Crystal & Space group & Theory & Remark & Top optical phonon [cm-1] \\
\hline
TaRuCoAl & No. 99 & r2SCAN & without LO-TO splitting & 379 \\